near-interface Cu_In plus H in an a-HfO2/a-In2O3 stack, 3.2 Å into the a-In2O3 from interface 1 by HSE06 (remark: one site in one model; includes a wider rearrangement of the stack; its depth differs with its charge; not checked against measurements) -> binding energy of H relative to interstitial H at 4.9 Å into the amorphous In2O3, positive for bound, EF at the a-In2O3 midgap -0.05 eV, Eb (positive if bound) vs. interstitial H 4.9 Å into amorphous In2O3, EF at the conduction band minimum of amorphous In2O3 0.38 eV